Computed values

Within rev-vdW-DF2, solid Ru(C14H20Si2) (C14H20Si2 has SMILES C[Si](C)(c1ccc[cH-]1)[Si](C)(C)[c-]1cccc1) (molecular crystal, space group P21/c, 4 formula units per primitive cell, hypothetical packing copied from the Os analogue) (remark: this method missed its lab check on differences between like compounds; this functional's sublimation energies depend on the pseudopotentials) is found to have a magnitude of the static lattice energy (vibrations neglected) of 115.5 kJ/mol, a sublimation enthalpy at 298 K from the static energy with a −2RT correction of 110.5 kJ/mol, an E(unrelaxed isolated molecule) − E(crystal per molecule) of 118.9 kJ/mol and a negative of the monomer deformation energy in the crystal (−E_def) of -3.4 kJ/mol.

Within PBE0-D4//rev-vdW-DF2, the sublimation 1/2 Zr2(dmap)2(OiPr)6(s) → ZrC14H33NO4(g) (disordered molecular crystal modeled as ordered, space group P-1, 2 formula units in the primitive cell) (remark: the same calculation in rev-vdW-DF2 missed its lab check on differences between like compounds) is found to have a magnitude of the static lattice energy (vibrations neglected) of 136.3 kJ/mol and a sublimation enthalpy at 298 K from the static energy with a −2RT correction of 131.4 kJ/mol.

Ga2Br6 sublimation (molecular solid, space group: P21/c, formula units per primitive cell: 2) was studied in rev-vdW-DF2 (remark: this method missed its lab check on differences between like compounds; this functional's sublimation energies depend on the pseudopotentials), where its magnitude of the static lattice energy (vibrations neglected) equals 100.4 kJ/mol, its sublimation enthalpy ΔH_sub at 298 K equals 95.5 kJ/mol, its E(unrelaxed isolated molecule) − E(crystal per molecule) equals 100.8 kJ/mol and its negative of the monomer deformation energy in the crystal (−E_def) equals -0.4 kJ/mol.

Within rev-vdW-DF2, solid Ti(C14H16Ge) (C14H16Ge has SMILES [CH3][Ge]([CH3])([C]1=CC=CC=C[CH-]1)[c-]1cccc1) (molecular crystal, space group Pnma, 4 formula units per primitive cell) (remark: this method missed its lab check on differences between like compounds; this functional's sublimation energies depend on the pseudopotentials) is found to have a magnitude of the static lattice energy (vibrations neglected) of 110.0 kJ/mol, a sublimation enthalpy at 298 K from the static energy with a −2RT correction of 105.1 kJ/mol, an E(unrelaxed isolated molecule) − E(crystal per molecule) of 111.6 kJ/mol and a negative of the monomer deformation energy in the crystal (−E_def) of -1.6 kJ/mol.

the sublimation 1/2 Ga2(C2H7N2)2H4(s) → GaC2H9N2(g) (C2H7N2 has SMILES CN(C)[NH-]) (molecular crystal, space group Cc, 2 formula units per primitive cell) was studied in r²SCAN-D4//rev-vdW-DF2 (remark: the same calculation in rev-vdW-DF2 missed its lab check on differences between like compounds), where its magnitude of the static lattice energy (vibrations neglected) equals 148.5 kJ/mol and its sublimation enthalpy ΔH_sub at 298 K equals 141.1 kJ/mol.

Mn(SiCl3)(CO)5(s) (molecular solid, space group: P21/c, formula units per primitive cell: 8) was studied in rev-vdW-DF2 (remark: this method missed its lab check on differences between like compounds; this functional's sublimation energies depend on the pseudopotentials), where its magnitude of the static lattice energy (vibrations neglected) equals 89.4 kJ/mol, its sublimation enthalpy ΔH_sub at 298 K equals 83.4 kJ/mol, its E(unrelaxed isolated molecule) − E(crystal per molecule) equals 91.0 kJ/mol and its negative of the monomer deformation energy in the crystal (−E_def) equals -1.6 kJ/mol.

solid Fe(tBu-amd)2 (molecular crystal, space group Aea2, 2 formula units per primitive cell) was studied in rev-vdW-DF2 (remark: this method missed its lab check on differences between like compounds; this functional's sublimation energies depend on the pseudopotentials), where its magnitude of the static lattice energy (vibrations neglected) equals 130.7 kJ/mol, its sublimation enthalpy ΔH_sub at 298 K equals 125.0 kJ/mol, its E(unrelaxed isolated molecule) − E(crystal per molecule) equals 138.3 kJ/mol and its negative of the monomer deformation energy in the crystal (−E_def) equals -7.6 kJ/mol.

solid V(NMe2)4 (molecular solid, space group: P-1, formula units per primitive cell: 4) was studied in r²SCAN+rVV10//rev-vdW-DF2 (remark: the same calculation in rev-vdW-DF2 missed its lab check on differences between like compounds), where its magnitude of the static lattice energy (vibrations neglected) equals 93.5 kJ/mol and its sublimation enthalpy ΔH_sub at 298 K equals 89.3 kJ/mol.

solid Zn4(C4H10NO)3(OMe)(Me)4 (C4H10NO has SMILES CCN([O-])CC) (molecular crystal, space group R3, 1 formula unit per primitive cell) was studied in r²SCAN+rVV10//rev-vdW-DF2 (remark: the same calculation in rev-vdW-DF2 missed its lab check on differences between like compounds), where its magnitude of the static lattice energy (vibrations neglected) equals 149.1 kJ/mol and its sublimation enthalpy ΔH_sub at 298 K equals 145.8 kJ/mol.

Within rev-vdW-DF2, solid W(dmamp)2(NtBu)2 (molecular crystal, space group P-1, 2 formula units per primitive cell) (remark: this method missed its lab check on differences between like compounds; this functional's sublimation energies depend on the pseudopotentials) is found to have a magnitude of the static lattice energy (vibrations neglected) of 132.0 kJ/mol, a sublimation enthalpy ΔH_sub at 298 K of 128.2 kJ/mol, an E(unrelaxed isolated molecule) − E(crystal per molecule) of 144.8 kJ/mol and a negative of the monomer deformation energy in the crystal (−E_def) of -12.8 kJ/mol.

solid Pt(C8H5F3NO)2 (C8H5F3NO has SMILES [O-]C(=Cc1ccccn1)C(F)(F)F) (molecular solid, space group: P-1, formula units per primitive cell: 2) was studied in rev-vdW-DF2 (remark: this method missed its lab check on differences between like compounds; this functional's sublimation energies depend on the pseudopotentials), where its magnitude of the static lattice energy (vibrations neglected) equals 146.2 kJ/mol, its sublimation enthalpy at 298 K from the static energy with a −2RT correction equals 141.2 kJ/mol, its E(unrelaxed isolated molecule) − E(crystal per molecule) equals 148.9 kJ/mol and its negative of the monomer deformation energy in the crystal (−E_def) equals -2.7 kJ/mol.

solid Nb(NtBu)(NMe2)3 (molecular crystal, space group R-3, 2 formula units per primitive cell, an ordered model of a disordered crystal) was studied in rev-vdW-DF2 (remark: this method missed its lab check on differences between like compounds; this functional's sublimation energies depend on the pseudopotentials), where its magnitude of the static lattice energy (vibrations neglected) equals 101.1 kJ/mol, its sublimation enthalpy ΔH_sub at 298 K equals 96.8 kJ/mol, its E(unrelaxed isolated molecule) − E(crystal per molecule) equals 102.3 kJ/mol and its negative of the monomer deformation energy in the crystal (−E_def) equals -1.2 kJ/mol.